Crystal	Space group	Method	Result
TiSnNbO6	P-31c	r²SCAN+U	spectral width of the hyperbolic regime 0.00 eV; ⟨ε2^inter⟩ (800–2500 nm) 6.5
Pu3TeCl7	P3m1	hybrid DFT (HSE06)	calculated VBM–CBM gap 2.7 eV
tetragonal GaIrRhHf	I-4m2, No. 119	DFT (r2SCAN)	principal component of the electric field gradient at the gallium site 0.70 ×10²¹ V/m²; electric field gradient asymmetry η at the gallium nucleus 0.00; magnitude of e²qQ/h at the Ga site 2.91 MHz; highest ν_NQR(Ga) 1.45 MHz
BaTiO3	C2/m	DFT (r2SCAN)	ΔE(VB1–VB2) 0.03 eV
monoclinic Ag2Mg3Sc2	C2/m, No. 12	DFT (r2SCAN)	reflectance (λ = 450 nm) 49 %; reflectance (λ = 550 nm) 53 %; reflectance (λ = 633 nm) 59 %; reflectance (λ = 650 nm) 60 %
orthorhombic Zr2SrF11	Ibam, No. 72	DFT (r2SCAN)	magnitude of e²qQ/h at the Zr site 37.4 MHz; highest ν_NQR(Zr) 10.0 MHz
orthorhombic Sr3Se2S	Immm, No. 71	r²SCAN+rVV10	electron density-of-states effective mass 0.95 m_e; CB effective density of states at room temperature 2.3e+19 per cm³; energy separation to the next conduction band 0.62 eV; mh* 0.84 m_e; hole density-of-states effective mass 1.1 m_e; Nv at room temperature 2.8e+19 per cm³
triclinic SnHg2F6	P-1, No. 2	r²SCAN+rVV10	mh at 14° to [100] 2.5 m_e; hole effective mass at 23 degrees from the crystallographic c direction 4.0 m_e; hole effective mass at 18° from the normal to the ac plane 14 m_e